Calculated properties

Within hybrid DFT (HSE06), the point defect Cuᵢ in monoclinic HfO₂ in P2₁/c, no. 14 (net spin 0 μB at charge +1 and 1 μB at charge 0) (remark: one charge is never the lowest (negative U); such values missed their lab check) is found to have a reorganisation energy λ for q = +1, starting at the q = 0 equilibrium geometry of 1.25 eV, a Huang–Rhys S of the final charge state +1 after a vertical transition at the geometry of charge state 0 of 35, an effective phonon energy at charge +1, +1/0 configuration coordinate of 31 meV and an effective phonon energy at charge 0, +1/0 configuration coordinate of 28 meV. Li_{Ga}-Hᵢ in wurtzite GaN (net spin 2 μB at charge +1 and 1 μB at charge 0) was studied in HISS (remark: such values missed their lab check), where its reorganisation energy λ for q = +1, starting at the q = 0 equilibrium geometry equals 0.75 eV, its Huang–Rhys S of the final charge state +1 after a vertical transition at the geometry of charge state 0 equals 19, its effective phonon energy at charge +1, +1/0 configuration coordinate equals 36 meV, its reorganisation energy λ for q = 0, starting at the q = +1 equilibrium geometry equals 0.85 eV, its Huang–Rhys S of the final charge state 0 after a vertical transition at the geometry of charge state +1 equals 20 and its effective phonon energy at charge 0, +1/0 configuration coordinate equals 39 meV. Interstitial F in InGaZnO4 in P2/m (with its cations ordered, net spin 3 μB at charge +2 and 2 μB at charge +1, in a metastable form at charge +1) was studied in HISS (remark: the same atoms are lower as another defect; from an extrapolated curve; such values missed their lab check), where its reorganisation energy λ for q = +2, starting at the q = +1 equilibrium geometry equals 1.24 eV and its Huang–Rhys S of the final charge state +2 after a vertical transition at the geometry of charge state +1 equals 44. Within DFT (r2SCAN), the point defect Sb_{N} in β-Si₃N₄ in P6₃/m, no. 176 (on the N site with 3 Si neighbours at a mean 1.74 Å, net spin 0 μB at charge 0 and 1 μB at charge -1) (remark: it has rearranged away from the named sites; one charge is never the lowest (negative U); such values missed their lab check) is found to have a reorganisation energy λ for q = 0, starting at the q = -1 equilibrium geometry of 1.70 eV, a Huang–Rhys S of the final charge state 0 after a vertical transition at the geometry of charge state -1 of 35, an effective phonon energy at charge 0, 0/-1 configuration coordinate of 45 meV, a reorganisation energy λ for q = -1, starting at the q = 0 equilibrium geometry of 1.00 eV, a Huang–Rhys S of the final charge state -1 after a vertical transition at the geometry of charge state 0 of 19 and an effective phonon energy at charge -1, 0/-1 configuration coordinate of 46 meV. Interstitial Ta in 4H-SiC in P63mc (net spin 0 μB at charge +3 and 1 μB at charge +2) was studied in HISS (remark: such values missed their lab check), where its reorganisation energy λ for q = +3, starting at the q = +2 equilibrium geometry equals 0.47 eV, its Huang–Rhys S of the final charge state +3 after a vertical transition at the geometry of charge state +2 equals 14, its effective phonon energy at charge +3, +3/+2 configuration coordinate equals 29 meV, its reorganisation energy λ for q = +2, starting at the q = +3 equilibrium geometry equals 0.50 eV, its Huang–Rhys S of the final charge state +2 after a vertical transition at the geometry of charge state +3 equals 15 and its effective phonon energy at charge +2, +3/+2 configuration coordinate equals 29 meV. P on Si's site next to a vacancy of O in α-quartz SiO2 in P3221 (net spin 0 μB at charge +3 and 1 μB at charge +2, in a metastable form at charge +3) was studied in DD-r2SCAN (remark: the pair isn't bound at some charges; an unsure charge correction; such values missed their lab check), where its reorganisation energy λ for q = +3, starting at the q = +2 equilibrium geometry equals 2.66 eV, its Huang–Rhys S of the final charge state +3 after a vertical transition at the geometry of charge state +2 equals 75, its effective phonon energy at charge +3, +3/+2 configuration coordinate equals 32 meV, its reorganisation energy λ for q = +2, starting at the q = +3 equilibrium geometry equals 3.51 eV, its Huang–Rhys S of the final charge state +2 after a vertical transition at the geometry of charge state +3 equals 75 and its effective phonon energy at charge +2, +3/+2 configuration coordinate equals 44 meV. Within HISS, the point defect Ag_{Si} in diamond cubic Si in Fd-3m, no. 227 (net spin 2 μB at charge +1 and 1 μB at charge 0) (remark: the spin is unsure; such values missed their lab check) is found to have a reorganisation energy λ for q = +1, starting at the q = 0 equilibrium geometry of 0.11 eV, a Huang–Rhys S of the final charge state +1 after a vertical transition at the geometry of charge state 0 of 6.3, an effective phonon energy at charge +1, +1/0 configuration coordinate of 18 meV, a reorganisation energy λ for q = 0, starting at the q = +1 equilibrium geometry of 0.11 eV, a Huang–Rhys S of the final charge state 0 after a vertical transition at the geometry of charge state +1 of 6.3 and an effective phonon energy at charge 0, +1/0 configuration coordinate of 17 meV. Within DD-r2SCAN, Ag on Ga's site in beta-Ga2O3 in C2/m (on the Ga site with 6 O neighbours at a mean 2.00 Å, net spin 2 μB at charge 0 and 1 μB at charge -1) (remark: such values missed their lab check) is found to have a reorganisation energy λ for q = 0, starting at the q = -1 equilibrium geometry of 1.03 eV, a Huang–Rhys S of the final charge state 0 after a vertical transition at the geometry of charge state -1 of 21, an effective phonon energy at charge 0, 0/-1 configuration coordinate of 42 meV, a reorganisation energy λ for q = -1, starting at the q = 0 equilibrium geometry of 1.08 eV, a Huang–Rhys S of the final charge state -1 after a vertical transition at the geometry of charge state 0 of 25 and an effective phonon energy at charge -1, 0/-1 configuration coordinate of 38 meV.